Relaxed structures from a DFT study of Si on W's site beside a vacancy of S in free-standing monolayer 2H-WS2

They can include metastable forms and reference structures, such as a clean host or a free molecule. Learned potentials proposed many of the starting structures, and made any amorphous part.

A slab (S71SiW35, charge -1, net moment 3 μB), relaxed in r2SCAN+rVV10:
107
Lattice="19.0199 0 0 -9.5099 16.4717 0 0 0 19" pbc="T T F"
S 3.22 1.856 7.931
S 15.801 1.854 7.934
S -1.583 4.623 7.944
S 1.582 4.622 7.943
S -6.323 12.782 7.946
S 6.321 12.782 7.946
S 9.51 12.759 7.926
S -7.846 15.531 7.869
S -4.696 15.536 7.933
S 4.695 15.535 7.934
S 7.843 15.531 7.87
S 6.367 1.835 7.974
S 9.511 1.831 7.989
S 12.654 1.836 7.976
S 4.763 4.597 7.991
S 7.929 4.58 7.995
S 11.091 4.58 7.996
S 14.256 4.596 7.993
S -3.174 7.34 7.989
S 0 7.322 8.006
S 3.173 7.34 7.987
S 6.341 7.323 7.995
S 9.51 7.318 7.997
S 12.679 7.323 7.996
S 7.917 10.048 7.982
S 11.102 10.048 7.983
S -4.75 10.061 7.988
S -1.582 10.064 7.992
S 1.58 10.064 7.991
S 4.749 10.061 7.987
S -3.156 12.798 7.977
S 0 12.803 7.984
S 3.155 12.798 7.977
S -1.569 15.55 7.977
S 1.569 15.55 7.977
S 0 1.569 8.584
Si 9.509 15.923 9.3
W 3.25 0.014 9.47
W 15.768 0.011 9.472
W 4.776 2.742 9.532
W 14.244 2.742 9.534
W 1.722 2.843 9.51
W 17.3 2.846 9.511
W -3.167 5.517 9.547
W 3.165 5.517 9.545
W -6.335 10.983 9.541
W 6.334 10.982 9.541
W 9.509 10.969 9.532
W -4.752 13.722 9.519
W -1.58 13.724 9.544
W 1.579 13.724 9.544
W 4.751 13.721 9.52
W 7.925 13.68 9.481
W 11.095 13.681 9.481
W -3.154 16.464 9.53
W 0 16.468 9.547
W 3.153 16.465 9.532
W 7.931 2.744 9.552
W 11.089 2.744 9.553
W 0 5.474 9.551
W 6.345 5.496 9.556
W 9.51 5.491 9.56
W 12.675 5.496 9.558
W -4.756 8.243 9.558
W -1.591 8.244 9.559
W 1.59 8.244 9.558
W 4.755 8.242 9.557
W 7.924 8.235 9.556
W 11.095 8.234 9.557
W -3.167 10.98 9.551
W -0.001 10.981 9.555
W 3.166 10.979 9.55
S -7.98 15.678 10.923
S 7.978 15.675 10.924
S 3.164 1.806 11.083
S 6.345 1.821 11.105
S 9.51 1.824 11.116
S 12.675 1.821 11.106
S 15.858 1.805 11.084
S -1.587 4.569 11.131
S 1.588 4.567 11.129
S 4.754 4.575 11.101
S 7.924 4.573 11.12
S 11.094 4.573 11.121
S 14.265 4.575 11.104
S -3.173 7.33 11.123
S 0 7.314 11.109
S 3.172 7.329 11.122
S 6.34 7.324 11.12
S 9.509 7.323 11.121
S 12.679 7.324 11.122
S -4.758 10.077 11.115
S -1.585 10.072 11.121
S 1.585 10.071 11.12
S 4.757 10.076 11.114
S 7.924 10.073 11.106
S 11.094 10.074 11.106
S -6.355 12.834 11.085
S -3.177 12.817 11.1
S 0 12.813 11.113
S 3.175 12.816 11.1
S 6.354 12.833 11.085
S 9.509 12.817 11.073
S 4.75 15.549 11.079
S -4.752 15.551 11.077
S -1.586 15.553 11.106
S 1.584 15.553 11.107

A slab (S71SiW35, charge -1, net moment 1 μB), relaxed in HSE06:
107
Lattice="18.9535 0 0 -9.4768 16.4142 0 0 0 19" pbc="T T F"
S 3.25 1.826 7.902
S 6.36 1.819 7.937
S 9.477 1.819 7.941
S 12.594 1.819 7.937
S 15.703 1.826 7.902
S -1.609 4.556 7.917
S 1.609 4.556 7.917
S 7.906 4.566 7.941
S 11.047 4.566 7.941
S -3.166 7.313 7.932
S 3.166 7.312 7.932
S 6.323 7.306 7.941
S 9.477 7.304 7.943
S 12.631 7.306 7.941
S -4.736 10.035 7.941
S -1.576 10.021 7.94
S 1.576 10.021 7.94
S 4.736 10.035 7.941
S 7.894 10.033 7.942
S 11.06 10.033 7.942
S 9.477 12.75 7.938
S -6.307 12.762 7.93
S -3.152 12.758 7.943
S 0 12.755 7.941
S 3.152 12.758 7.943
S 6.307 12.762 7.931
S -4.703 15.493 7.94
S -1.567 15.49 7.938
S 1.567 15.49 7.938
S 4.703 15.493 7.94
S 4.76 4.579 7.952
S 14.193 4.579 7.952
S 0 7.262 7.958
S -7.877 15.556 7.971
S 7.877 15.556 7.972
W 3.249 0.052 9.5
W 15.704 0.051 9.501
S 0 1.533 9.501
W 4.798 2.734 9.5
W 7.914 2.739 9.501
W 11.039 2.739 9.501
W 14.156 2.734 9.5
W 1.819 2.804 9.499
W 17.134 2.804 9.499
W 0 5.418 9.499
W -3.168 5.511 9.499
W 3.168 5.511 9.499
W 6.336 5.486 9.5
W 9.477 5.48 9.501
W 12.618 5.486 9.5
W -4.74 8.215 9.5
W -1.586 8.201 9.499
W 1.586 8.201 9.499
W 4.74 8.215 9.5
W 7.897 8.214 9.5
W 11.056 8.214 9.5
W -6.311 10.948 9.5
W -3.152 10.936 9.5
W 0 10.932 9.5
W 3.152 10.936 9.5
W 6.311 10.948 9.5
W 9.477 10.935 9.5
W 7.875 13.633 9.501
W 11.078 13.633 9.501
W -4.733 13.669 9.5
W -1.573 13.671 9.5
W 1.573 13.671 9.501
W 4.733 13.669 9.501
Si 9.477 15.753 9.5
W -3.128 16.404 9.501
W 0 16.405 9.501
W 3.128 16.404 9.501
S 4.76 4.58 11.047
S 14.194 4.58 11.047
S 0 7.262 11.039
S -7.877 15.556 11.03
S 7.878 15.556 11.03
S 3.249 1.827 11.098
S 6.359 1.819 11.064
S 9.477 1.819 11.061
S 12.595 1.819 11.064
S 15.704 1.827 11.098
S -1.608 4.557 11.081
S 1.608 4.557 11.081
S 7.906 4.567 11.06
S 11.048 4.567 11.06
S -3.165 7.313 11.067
S 3.165 7.312 11.067
S 6.323 7.306 11.059
S 9.477 7.304 11.058
S 12.631 7.306 11.059
S -4.736 10.034 11.058
S -1.575 10.021 11.059
S 1.575 10.021 11.059
S 4.736 10.034 11.058
S 7.894 10.033 11.058
S 11.06 10.033 11.058
S 9.477 12.749 11.063
S -6.307 12.762 11.07
S -3.152 12.758 11.057
S 0 12.754 11.059
S 3.152 12.758 11.057
S 6.307 12.762 11.071
S -4.703 15.493 11.061
S -1.567 15.49 11.064
S 1.567 15.49 11.064
S 4.703 15.493 11.061

A slab (S71SiW35, charge -1, net moment 1 μB), relaxed in HSE06:
107
Lattice="18.9535 0 0 -9.4768 16.4142 0 0 0 19" pbc="T T F"
S 3.179 1.881 7.947
S -6.293 12.731 7.95
S 9.476 12.713 7.936
S -7.811 15.465 7.864
S -4.688 15.493 7.942
S 4.688 15.493 7.946
S 7.809 15.465 7.867
S 6.331 1.836 7.989
S 9.478 1.83 8.002
S 12.623 1.836 7.993
S 15.774 1.88 7.952
S -1.588 4.556 7.987
S 1.587 4.556 7.984
S 4.742 4.584 8.01
S 7.899 4.568 8.011
S 11.056 4.567 8.013
S 14.211 4.583 8.014
S -3.157 7.296 8.011
S 0 7.288 8.015
S 3.156 7.297 8.009
S 6.315 7.296 8.011
S 9.477 7.292 8.012
S 12.638 7.295 8.013
S -4.729 10.018 8.001
S -1.576 10.023 8.003
S 1.575 10.023 8.003
S 4.729 10.019 8
S 7.888 10.011 7.993
S 11.065 10.01 7.994
S 6.292 12.731 7.951
S -3.146 12.754 7.987
S 0 12.758 7.994
S 3.146 12.755 7.988
S -1.565 15.5 7.985
S 1.566 15.5 7.987
S -0.001 1.541 8.444
Si 9.477 15.858 9.273
W 3.226 0.048 9.463
W 15.728 0.047 9.468
W 4.744 2.747 9.543
W 14.209 2.747 9.548
W 1.628 2.782 9.535
W 17.326 2.782 9.539
W -6.31 10.942 9.546
W 6.31 10.942 9.546
W 9.477 10.93 9.535
W 7.885 13.631 9.48
W 11.068 13.631 9.479
W -4.74 13.677 9.52
W -1.576 13.679 9.547
W 1.575 13.678 9.548
W 4.74 13.677 9.523
W -3.148 16.408 9.534
W 3.148 16.408 9.537
W 9.477 -0.001 9.552
W 7.899 2.738 9.56
W 11.054 2.738 9.562
W -3.149 5.482 9.575
W 0 5.45 9.562
W 3.149 5.482 9.571
W 6.32 5.478 9.57
W 9.477 5.473 9.572
W 12.633 5.478 9.573
W -4.734 8.207 9.57
W -1.581 8.207 9.568
W 1.58 8.207 9.567
W 4.734 8.207 9.568
W 7.895 8.206 9.566
W 11.058 8.206 9.567
W -3.155 10.94 9.556
W 0 10.941 9.56
W 3.155 10.94 9.556
S -7.967 15.623 10.899
S 7.969 15.622 10.901
S 3.143 1.817 11.077
S 6.314 1.816 11.103
S 9.476 1.82 11.116
S 12.638 1.816 11.107
S 15.811 1.817 11.082
S -1.561 4.542 11.136
S 1.563 4.542 11.134
S 4.738 4.559 11.117
S 7.896 4.557 11.126
S 11.056 4.557 11.128
S 14.215 4.56 11.122
S -3.155 7.299 11.133
S 0 7.283 11.117
S 3.155 7.298 11.13
S 6.317 7.3 11.128
S 9.476 7.3 11.127
S 12.636 7.301 11.13
S -4.738 10.041 11.117
S -1.579 10.035 11.121
S 1.579 10.034 11.121
S 4.738 10.04 11.117
S 7.897 10.041 11.108
S 11.056 10.042 11.108
S -6.33 12.789 11.084
S -3.169 12.777 11.097
S -0.001 12.77 11.111
S 3.168 12.776 11.098
S 6.33 12.788 11.085
S 9.477 12.778 11.063
S -4.752 15.51 11.069
S -1.583 15.501 11.105
S 1.581 15.501 11.107
S 4.751 15.509 11.073

A slab (S71SiW35, charge -2), relaxed in r2SCAN+rVV10:
107
Lattice="19.0199 0 0 -9.5099 16.4717 0 0 0 19" pbc="T T F"
S -7.821 15.507 7.847
S 7.821 15.507 7.849
S 9.509 12.758 7.93
S -4.7 15.545 7.943
S 4.7 15.545 7.945
S 6.344 1.839 8.001
S 9.51 1.836 8.016
S 12.675 1.839 8.002
S 3.154 1.888 7.957
S 15.865 1.887 7.958
S -1.579 4.578 7.992
S 1.578 4.578 7.992
S 4.749 4.594 8.019
S 7.922 4.578 8.025
S 11.097 4.578 8.025
S 14.27 4.594 8.021
S -3.164 7.321 8.018
S 0 7.334 8.015
S 3.163 7.321 8.017
S 6.333 7.316 8.022
S 9.51 7.311 8.022
S 12.686 7.316 8.022
S 7.914 10.042 7.999
S 11.105 10.042 7.999
S -4.743 10.052 8.008
S -1.581 10.066 8.011
S 1.581 10.066 8.011
S 4.742 10.052 8.008
S -6.309 12.771 7.951
S -3.153 12.8 7.995
S 0 12.807 8.005
S 3.153 12.801 7.996
S 6.308 12.772 7.952
S -1.57 15.556 7.998
S 1.57 15.556 7.999
S -0.001 1.554 8.335
Si 9.511 15.946 9.235
W 3.237 0.036 9.467
W 15.783 0.034 9.469
W -1.563 2.803 9.548
W 1.563 2.803 9.548
W 4.74 2.751 9.549
W 9.509 10.97 9.539
W -4.755 13.726 9.53
W 4.754 13.726 9.532
W 7.91 13.682 9.476
W 11.109 13.682 9.475
W -3.164 16.462 9.548
W 3.163 16.462 9.55
W 7.919 2.743 9.577
W 11.1 2.743 9.578
W 14.28 2.75 9.55
W -3.15 5.496 9.582
W 0 5.494 9.566
W 3.15 5.496 9.581
W 6.334 5.492 9.585
W 9.51 5.487 9.587
W 12.685 5.492 9.586
W -4.747 8.235 9.581
W -1.585 8.244 9.58
W 1.585 8.243 9.579
W 4.746 8.235 9.581
W 7.921 8.232 9.578
W 11.098 8.232 9.578
W -6.33 10.979 9.554
W -3.166 10.981 9.569
W 0 10.984 9.574
W 3.165 10.981 9.569
W 6.33 10.979 9.555
W -1.58 13.728 9.563
W 1.58 13.728 9.564
W 0 16.47 9.57
S -8.003 15.682 10.885
S 8.005 15.683 10.886
S 3.097 1.827 11.075
S 6.317 1.822 11.12
S 9.509 1.826 11.136
S 12.702 1.822 11.121
S 15.922 1.827 11.076
S 4.741 4.565 11.133
S 7.919 4.569 11.145
S 11.1 4.569 11.145
S 14.278 4.565 11.135
S -3.161 7.32 11.146
S 0 7.323 11.135
S 3.16 7.32 11.146
S 6.335 7.323 11.144
S 9.51 7.323 11.143
S 12.684 7.323 11.145
S -4.755 10.076 11.133
S -1.586 10.075 11.139
S 1.585 10.074 11.139
S 4.755 10.075 11.133
S 7.926 10.078 11.119
S 11.094 10.079 11.119
S -6.357 12.837 11.092
S -3.181 12.823 11.115
S -0.001 12.817 11.131
S 3.18 12.823 11.116
S 6.356 12.836 11.093
S 9.51 12.832 11.066
S -4.774 15.561 11.087
S -1.591 15.557 11.126
S 1.59 15.557 11.126
S 4.774 15.561 11.088
S -1.541 4.56 11.153
S 1.54 4.56 11.152

A slab (S71SiW35, charge -2), relaxed in r2SCAN+rVV10:
107
Lattice="19.0199 0 0 -9.5099 16.4717 0 0 0 19" pbc="T T F"
S 3.27 1.822 7.898
S 6.39 1.819 7.928
S 9.51 1.822 7.934
S 12.63 1.819 7.928
S 15.749 1.822 7.898
S -1.611 4.566 7.914
S 1.61 4.566 7.914
S 4.777 4.591 7.948
S 7.934 4.582 7.936
S 11.086 4.582 7.936
S 14.242 4.591 7.949
S -3.176 7.338 7.927
S 3.176 7.338 7.927
S 6.345 7.333 7.937
S 9.51 7.333 7.938
S 12.675 7.333 7.937
S -4.755 10.073 7.937
S -1.581 10.055 7.935
S 1.581 10.055 7.934
S 4.755 10.074 7.937
S 7.923 10.077 7.937
S 11.097 10.077 7.937
S -6.333 12.817 7.926
S -3.161 12.8 7.936
S 0 12.796 7.935
S 3.161 12.8 7.936
S 6.333 12.817 7.926
S 9.51 12.814 7.934
S -4.714 15.541 7.931
S -1.57 15.54 7.931
S 1.57 15.54 7.931
S 4.713 15.541 7.932
S 0 7.285 7.954
S -7.909 15.631 7.968
S 7.909 15.631 7.969
W 3.272 0.043 9.499
W 15.748 0.044 9.5
S -0.001 1.626 9.501
W 4.832 2.733 9.499
W 7.944 2.745 9.499
W 11.075 2.745 9.499
W 14.188 2.733 9.5
W 1.864 2.82 9.5
W 17.155 2.821 9.5
W 0 5.439 9.499
W -3.179 5.535 9.5
W 3.178 5.534 9.499
W 6.358 5.505 9.499
W 9.51 5.5 9.499
W 12.662 5.505 9.499
W -4.757 8.247 9.499
W -1.593 8.231 9.499
W 1.593 8.231 9.499
W 4.756 8.247 9.499
W 7.925 8.249 9.499
W 11.094 8.249 9.499
W -6.335 10.995 9.499
W -3.162 10.975 9.499
W 0 10.97 9.499
W 3.162 10.975 9.499
W 6.335 10.995 9.499
W 9.51 10.986 9.499
W -7.903 13.704 9.499
W -4.744 13.716 9.499
W -1.577 13.715 9.498
W 1.576 13.715 9.498
W 4.744 13.716 9.499
W 7.903 13.704 9.499
Si 9.51 15.882 9.5
W -3.134 16.457 9.499
W 0 16.458 9.498
W 3.134 16.457 9.499
S 4.777 4.591 11.05
S 0 7.286 11.044
S -7.909 15.63 11.031
S 7.909 15.63 11.031
S 3.271 1.822 11.101
S 6.39 1.819 11.07
S 9.51 1.821 11.063
S 12.629 1.819 11.07
S 15.748 1.822 11.102
S -1.611 4.566 11.086
S 1.611 4.566 11.085
S 7.934 4.582 11.062
S 11.085 4.582 11.062
S 14.242 4.591 11.05
S -3.176 7.339 11.072
S 3.176 7.339 11.071
S 6.345 7.333 11.061
S 9.51 7.333 11.06
S 12.674 7.334 11.061
S -4.755 10.074 11.061
S -1.581 10.055 11.063
S 1.581 10.055 11.063
S 4.755 10.074 11.061
S 7.923 10.077 11.061
S 11.097 10.077 11.061
S -6.333 12.817 11.072
S -3.161 12.8 11.061
S 0 12.796 11.062
S 3.16 12.8 11.061
S 6.333 12.817 11.072
S 9.51 12.813 11.064
S -4.713 15.541 11.067
S -1.57 15.54 11.066
S 1.57 15.54 11.066
S 4.713 15.541 11.066

A slab (S71SiW35, charge -2, net moment 2 μB), relaxed in r2SCAN+rVV10:
107
Lattice="19.0199 0 0 -9.5099 16.4717 0 0 0 19" pbc="T T F"
S 3.295 1.82 7.873
S 6.398 1.819 7.927
S 9.51 1.821 7.934
S 12.621 1.819 7.929
S 15.722 1.818 7.874
S -1.597 4.58 7.915
S 1.599 4.582 7.912
S 4.782 4.587 7.947
S 7.936 4.584 7.936
S 11.086 4.584 7.937
S -3.18 7.334 7.93
S 0 7.3 7.948
S 3.18 7.335 7.928
S 6.346 7.335 7.936
S 9.511 7.336 7.938
S 12.675 7.334 7.938
S -4.756 10.075 7.937
S -1.583 10.057 7.935
S 1.583 10.057 7.935
S 4.756 10.077 7.936
S 7.924 10.081 7.937
S 11.097 10.08 7.937
S -6.334 12.822 7.925
S -3.161 12.802 7.936
S 0 12.797 7.935
S 3.161 12.803 7.937
S 6.334 12.823 7.926
S 9.509 12.819 7.934
S -4.711 15.544 7.932
S -1.568 15.539 7.931
S 1.568 15.539 7.932
S 4.71 15.543 7.934
S 14.239 4.586 7.95
S -7.907 15.642 7.966
S 7.907 15.642 7.967
W 3.277 0.058 9.498
W 15.741 0.058 9.5
S -0.002 1.646 9.497
W 4.832 2.722 9.497
W 7.949 2.745 9.498
W 11.07 2.745 9.5
W 14.187 2.72 9.501
W 1.912 2.813 9.496
W 17.102 2.812 9.5
W -3.174 5.524 9.5
W 0.002 5.464 9.497
W 3.176 5.524 9.496
W 6.359 5.506 9.497
W 9.51 5.503 9.499
W 12.662 5.505 9.5
W -4.76 8.248 9.499
W -1.591 8.231 9.498
W 1.591 8.231 9.497
W 4.76 8.249 9.497
W 7.925 8.252 9.498
W 11.095 8.252 9.499
W -6.336 10.999 9.498
W -3.165 10.977 9.498
W 0 10.971 9.498
W 3.165 10.977 9.498
W 6.337 10.999 9.498
W 9.51 10.991 9.498
W -7.905 13.712 9.497
W -4.745 13.718 9.498
W -1.577 13.715 9.499
W 1.576 13.715 9.5
W 4.744 13.718 9.5
W 7.905 13.712 9.498
Si 9.51 15.896 9.493
W -3.13 16.459 9.498
W -0.001 16.458 9.5
W 3.129 16.458 9.5
S 4.781 4.588 11.047
S 14.239 4.587 11.05
S 0.001 7.3 11.047
S -7.911 15.643 11.026
S 7.912 15.643 11.027
S 3.294 1.82 11.121
S 6.397 1.82 11.069
S 9.509 1.821 11.065
S 12.621 1.819 11.071
S 15.722 1.817 11.127
S -1.595 4.581 11.083
S 1.599 4.582 11.081
S 7.934 4.584 11.06
S 11.085 4.584 11.062
S -3.179 7.335 11.068
S 3.18 7.334 11.066
S 6.345 7.335 11.059
S 9.51 7.336 11.059
S 12.674 7.335 11.061
S -4.756 10.076 11.06
S -1.583 10.057 11.061
S 1.583 10.056 11.061
S 4.756 10.076 11.06
S 7.924 10.081 11.059
S 11.096 10.081 11.059
S -6.335 12.823 11.07
S -3.162 12.802 11.06
S -0.001 12.796 11.063
S 3.161 12.801 11.061
S 6.335 12.823 11.071
S 9.51 12.82 11.061
S -4.712 15.543 11.064
S -1.57 15.539 11.067
S 1.568 15.539 11.068
S 4.71 15.542 11.066

A slab (S71SiW35, charge -2), relaxed in HSE06:
107
Lattice="18.9535 0 0 -9.4768 16.4142 0 0 0 19" pbc="T T F"
S 9.477 12.71 7.94
S -7.795 15.45 7.854
S 4.683 15.491 7.949
S 7.796 15.45 7.854
S 6.324 1.833 8.009
S 9.476 1.831 8.024
S 12.629 1.833 8.008
S 3.146 1.886 7.961
S 15.807 1.886 7.959
S -1.577 4.564 7.995
S 1.578 4.563 7.996
S 4.735 4.581 8.027
S 7.895 4.563 8.034
S 11.058 4.564 8.033
S 14.218 4.581 8.025
S -3.154 7.296 8.025
S 0 7.311 8.019
S 3.154 7.296 8.025
S 6.312 7.291 8.032
S 9.477 7.287 8.033
S 12.641 7.291 8.031
S -4.726 10.017 8.017
S -1.576 10.032 8.019
S 1.576 10.031 8.019
S 4.726 10.016 8.017
S 7.887 10.006 8.009
S 11.066 10.006 8.009
S -6.287 12.725 7.959
S 6.286 12.725 7.959
S -3.143 12.756 8.004
S 0 12.762 8.013
S 3.143 12.756 8.003
S -4.683 15.492 7.951
S -1.565 15.501 8.006
S 1.564 15.501 8.005
S 0 1.555 8.304
Si 9.477 15.918 9.227
W 3.223 0.039 9.466
W 15.73 0.039 9.465
W 14.228 2.744 9.549
W -1.555 2.788 9.541
W 1.555 2.788 9.542
W 9.477 10.931 9.545
W 7.884 13.63 9.478
W 11.069 13.63 9.478
W -4.74 13.679 9.534
W 4.739 13.679 9.533
W 9.477 -0.001 9.573
W 4.725 2.744 9.551
W 7.893 2.734 9.581
W 11.061 2.734 9.58
W -3.14 5.477 9.582
W 0 5.475 9.561
W 3.14 5.477 9.583
W 6.313 5.474 9.59
W 9.477 5.469 9.592
W 12.64 5.474 9.589
W -4.731 8.206 9.586
W -1.579 8.215 9.581
W 1.579 8.215 9.581
W 4.731 8.206 9.586
W 7.894 8.203 9.584
W 11.06 8.203 9.584
W -6.308 10.941 9.559
W -3.155 10.943 9.573
W 0 10.946 9.577
W 3.155 10.943 9.573
W 6.308 10.941 9.559
W -1.575 13.681 9.567
W 1.575 13.681 9.566
W -3.153 16.405 9.552
W 3.152 16.406 9.55
S -7.985 15.631 10.874
S 7.985 15.632 10.873
S 3.088 1.824 11.068
S 6.295 1.816 11.118
S 9.477 1.82 11.135
S 12.658 1.816 11.117
S 15.865 1.823 11.066
S -1.532 4.541 11.144
S 1.532 4.541 11.144
S 4.724 4.55 11.132
S 14.229 4.549 11.131
S 7.892 4.553 11.145
S 11.062 4.553 11.145
S -3.148 7.293 11.144
S 0 7.294 11.129
S 3.148 7.293 11.144
S 6.313 7.298 11.146
S 9.477 7.297 11.144
S 12.641 7.297 11.145
S -4.738 10.04 11.133
S -1.58 10.039 11.137
S 1.58 10.039 11.137
S 4.738 10.041 11.132
S 7.897 10.044 11.12
S 11.056 10.043 11.12
S -6.335 12.792 11.092
S -3.171 12.78 11.114
S 0 12.773 11.13
S 3.171 12.78 11.113
S 6.335 12.793 11.091
S 9.476 12.786 11.064
S -4.761 15.51 11.084
S -1.586 15.503 11.124
S 1.586 15.503 11.123
S 4.761 15.511 11.082

A slab (S71SiW35, charge -2, net moment 2 μB), relaxed in HSE06:
107
Lattice="18.9535 0 0 -9.4768 16.4142 0 0 0 19" pbc="T T F"
S 3.301 1.812 7.881
S 6.382 1.808 7.932
S 9.475 1.811 7.936
S 12.569 1.807 7.929
S 15.65 1.81 7.874
S -1.594 4.565 7.922
S 1.596 4.563 7.926
S 7.908 4.567 7.941
S 11.044 4.567 7.939
S -3.169 7.307 7.934
S 3.169 7.306 7.936
S 6.324 7.308 7.942
S 9.476 7.31 7.942
S 12.629 7.308 7.94
S -4.74 10.039 7.941
S -1.578 10.018 7.94
S 1.577 10.018 7.94
S 4.739 10.038 7.941
S 7.896 10.044 7.941
S 11.057 10.044 7.941
S -0.001 12.747 7.938
S -6.312 12.776 7.93
S -3.151 12.755 7.941
S 3.15 12.754 7.94
S 6.312 12.775 7.93
S 9.477 12.774 7.939
S -4.693 15.488 7.939
S -1.563 15.48 7.934
S 1.56 15.479 7.933
S 4.691 15.486 7.936
S 4.767 4.569 7.957
S 14.186 4.569 7.953
S 0 7.271 7.955
S -7.882 15.589 7.977
S 7.883 15.589 7.975
W 3.269 0.058 9.502
W 15.683 0.057 9.497
S -0.001 1.648 9.499
W 4.83 2.71 9.502
W 7.924 2.734 9.499
W 11.029 2.733 9.497
W 14.123 2.709 9.497
W 1.921 2.793 9.506
W 17.03 2.793 9.498
W 0 5.443 9.501
W -3.168 5.502 9.498
W 3.168 5.502 9.502
W 6.339 5.486 9.5
W 9.477 5.483 9.498
W 12.614 5.486 9.497
W -4.744 8.218 9.498
W -1.586 8.2 9.499
W 1.586 8.2 9.5
W 4.744 8.218 9.499
W 7.898 8.222 9.498
W 11.055 8.222 9.498
W -3.154 10.936 9.498
W 0 10.929 9.498
W 3.153 10.936 9.498
W -6.314 10.959 9.498
W 6.314 10.959 9.498
W 9.476 10.951 9.498
W -7.878 13.661 9.499
W -4.728 13.668 9.499
W -1.571 13.663 9.498
W 1.57 13.663 9.497
W 4.727 13.667 9.497
W 7.878 13.661 9.498
Si 9.477 15.854 9.498
W -3.115 16.397 9.5
W -0.001 16.396 9.498
W 3.114 16.397 9.497
S 4.769 4.57 11.046
S 14.185 4.568 11.042
S -0.001 7.273 11.045
S -7.884 15.588 11.022
S 7.882 15.589 11.02
S 3.304 1.81 11.126
S 6.385 1.807 11.068
S 9.477 1.811 11.06
S 12.569 1.807 11.065
S 15.65 1.81 11.119
S -1.596 4.564 11.076
S 1.595 4.567 11.08
S 7.909 4.567 11.057
S 11.045 4.566 11.055
S -3.17 7.307 11.062
S 3.169 7.308 11.065
S 6.325 7.309 11.057
S 9.477 7.31 11.054
S 12.629 7.308 11.055
S -4.74 10.038 11.055
S -1.578 10.019 11.057
S 1.577 10.019 11.058
S 4.74 10.039 11.056
S 7.896 10.044 11.055
S 11.057 10.044 11.055
S 0 12.747 11.058
S -6.312 12.776 11.066
S -3.151 12.754 11.056
S 3.15 12.755 11.055
S 6.312 12.776 11.065
S 9.476 12.774 11.057
S -4.692 15.486 11.061
S -1.561 15.48 11.063
S 1.561 15.48 11.062
S 4.691 15.487 11.058

A slab (S71SiW35, charge +2), relaxed in HSE06:
107
Lattice="18.9535 0 0 -9.4768 16.4142 0 0 0 19" pbc="T T F"
S 6.306 1.836 7.942
S 9.477 1.827 7.939
S 12.647 1.836 7.942
S -1.591 4.621 7.893
S 1.591 4.621 7.893
S 4.744 4.576 7.939
S 7.898 4.556 7.94
S 11.055 4.556 7.94
S 14.209 4.576 7.939
S -3.168 7.326 7.937
S 0 7.317 7.945
S 3.168 7.326 7.937
S 6.319 7.29 7.937
S 9.477 7.278 7.937
S 12.635 7.29 7.937
S -4.734 10.028 7.936
S -1.579 10.046 7.939
S 1.578 10.046 7.939
S 4.734 10.028 7.936
S 7.89 9.996 7.938
S 11.064 9.996 7.938
S -6.308 12.73 7.928
S 6.308 12.73 7.928
S 9.477 12.682 7.92
S -3.159 12.769 7.943
S 0 12.777 7.94
S 3.159 12.769 7.943
S -4.722 15.496 7.934
S -1.58 15.511 7.941
S 1.579 15.511 7.941
S 4.722 15.496 7.934
S 3.108 1.846 7.964
S 15.845 1.846 7.964
S -7.869 15.49 7.954
S 7.869 15.49 7.954
W 6.314 0.006 9.5
W 9.477 0.008 9.5
W 12.639 0.006 9.5
S 0 1.377 9.501
W 7.896 2.736 9.5
W 11.058 2.736 9.5
W 4.727 2.758 9.5
W 14.226 2.758 9.5
W -1.586 2.944 9.5
W 1.586 2.944 9.5
W -3.173 5.51 9.5
W 0 5.48 9.5
W 3.173 5.51 9.5
W 6.32 5.474 9.5
W 9.477 5.464 9.5
W 12.633 5.474 9.5
W -1.585 8.229 9.5
W 1.585 8.229 9.5
W 4.745 8.214 9.5
W 7.897 8.185 9.5
W 11.056 8.185 9.5
W 14.208 8.214 9.5
W -3.161 10.945 9.5
W 3.16 10.945 9.5
W 6.31 10.919 9.5
W 9.477 10.888 9.5
W 12.644 10.919 9.5
W 0 10.956 9.501
W 7.895 13.567 9.5
W 11.058 13.567 9.5
W -4.747 13.672 9.5
W -1.579 13.686 9.5
W 1.579 13.686 9.5
W 4.747 13.672 9.5
Si 9.477 15.605 9.5
W -6.272 16.402 9.5
W 6.272 16.402 9.5
S 3.108 1.845 11.036
S 15.845 1.845 11.036
S -7.869 15.489 11.046
S 7.869 15.49 11.046
S 6.306 1.836 11.058
S 9.477 1.827 11.061
S 12.647 1.836 11.058
S -1.591 4.621 11.107
S 1.591 4.621 11.107
S 4.744 4.575 11.061
S 7.898 4.556 11.061
S 11.055 4.556 11.061
S 14.209 4.575 11.061
S -3.168 7.325 11.063
S 0 7.317 11.056
S 3.168 7.325 11.063
S 6.319 7.29 11.064
S 9.477 7.278 11.064
S 12.635 7.29 11.064
S -4.734 10.028 11.065
S -1.579 10.046 11.062
S 1.578 10.046 11.062
S 4.734 10.028 11.065
S 7.89 9.996 11.062
S 11.064 9.996 11.062
S -6.308 12.73 11.071
S 6.308 12.73 11.071
S 9.477 12.682 11.08
S -3.16 12.77 11.058
S 0 12.777 11.061
S 3.159 12.77 11.058
S -4.722 15.496 11.065
S -1.58 15.511 11.059
S 1.58 15.511 11.059
S 4.722 15.496 11.065
